{"compound": "Ti6AuAs2", "space_group": "P-62m", "system": "(10-10) surface, 6.1 Å film", "method": "PBEsol", "surface energy [J/m²]": 2.09}
{"compound": "ZrNb2C2(100) surface", "space_group": "Immm", "system": "slab thickness = 8.1 Å", "method": "HSEsol", "remark": "doubtful: it includes the strain energy of another functional's geometry", "surface energy [J/m²]": 3.59}
{"compound": "Ag2AlBO4(100) surface", "space_group": "I-4", "system": "slab thickness = 12.0 Å", "method": "r²SCAN+rVV10", "surface energy [J/m²]": 1.80}
{"compound": "Sn2GeSiO8", "space_group": "Imm2", "system": "(010) surface, 9.7 Å film", "method": "r2SCAN", "surface energy [J/m²]": 1.13}
{"compound": "Co2P2O7", "space_group": "P21/c", "system": "(010) surface, 9.7 Å film", "method": "r²SCAN+rVV10", "remark": "not the ground state", "surface energy [J/m²]": 0.84}
{"compound": "Te", "space_group": "P212121", "system": "(010) surface, 8.5 Å film", "method": "PBEsol", "surface energy [J/m²]": 0.17}
{"compound": "Fe4Pt2Pd2Ni(100) surface", "space_group": "C2/m", "system": "slab thickness = 5.4 Å", "method": "HSE06", "remark": "doubtful: it includes the strain energy of another functional's geometry", "surface energy [J/m²]": 1.82}
{"compound": "Pt3AgGa2(110) surface", "space_group": "P4/mmm", "system": "slab thickness = 4.0 Å", "method": "PET-MAD-S 1.6 (machine-learned potential)", "surface energy [J/m²]": 1.27}
{"compound": "Cu3Al5", "space_group": "C2/m", "system": "(100) surface, 4.6 Å film", "method": "MS-PBEl", "remark": "doubtful: it includes the strain energy of another functional's geometry", "surface energy [J/m²]": 1.18}
{"compound": "KLiZnO2(100) surface", "space_group": "C2/m", "system": "slab thickness = 9.3 Å", "method": "r2SCAN", "surface energy [J/m²]": 0.68}
{"compound": "TaRhNiZn(100) surface", "space_group": "I-4m2", "system": "slab thickness = 7.7 Å", "method": "WC", "surface energy [J/m²]": 2.73}
{"compound": "UTcC2", "space_group": "Pnma", "system": "(001) surface, 16.4 Å film", "method": "MS-PBEl", "remark": "doubtful: it includes the strain energy of another functional's geometry", "surface energy [J/m²]": 2.70}